Calculated properties

According to PET-OMat-S (machine-learned potential), MoNi2Si3 (space group Pmc2_1, orthorhombic) has a formation energy of -0.45 eV/atom.

According to r2SCAN-L, LaAuGa6 (space group P4/mmm) (remark: doubtful: it includes the strain energy of another functional's geometry) has a formation energy of -0.43 eV/atom.

According to PBEsol+D3, K3CdH5 (space group I4/mcm) has a formation energy of -0.31 eV/atom.

At the DFT-r2SCAN level, CuAg3Cd2Ge2Te8 (space group C2, monoclinic) shows a formation energy of -0.21 eV/atom.

According to vdW-DF-cx, PdGeS2Se (space group C2/m) has a formation energy of -0.43 eV/atom.

At the DFT-PBEsol level, Ca3Rh (space group Pnma) shows a formation energy of -0.28 eV/atom.

At the optPBE-vdW level, InSnSe3 (space group P-1, triclinic) (remark: doubtful: it includes the strain energy of another functional's geometry) shows a formation energy of -0.37 eV/atom.

According to DFT-PBEsol, ordered Ga0.75Al0.25Sb0.75As0.25 (space group Amm2, orthorhombic) has a formation energy of -0.15 eV/atom.

At the DFT-r2SCAN level, Fe5Co3Pt2 (space group P4/mmm, tetragonal) shows a formation energy of -0.25 eV/atom.

At the DFT-r2SCAN level, ordered Ta0.125Nb0.875P (space group Cmm2, orthorhombic) shows a formation energy of -1.10 eV/atom.

At the BLYP level, MgScAg10 (space group Imm2, orthorhombic) (remark: doubtful: it includes the strain energy of another functional's geometry) shows a formation energy of -0.08 eV/atom.

At the DFT-HSE06 level, MgBeSi2AsP3 (space group P1, triclinic) shows a formation energy of -0.39 eV/atom.

At the DFT-r2SCAN level, BaAgBiS3 (space group P2_1/m, monoclinic) shows a formation energy of -1.06 eV/atom.

According to TM, orthorhombic CuGeO3 (space group Pmma, orthorhombic) (remark: doubtful: it includes the strain energy of another functional's geometry) has a formation energy of -1.24 eV/atom.

At the DFT-PBEsol level, ZnGeO3 ilmenite shows a formation energy of -1.68 eV/atom.

At the DFT (LDA) level, CoCuInBi (space group Pmc2_1, orthorhombic) (remark: doubtful: it includes the strain energy of another functional's geometry) shows a formation energy of 0.16 eV/atom.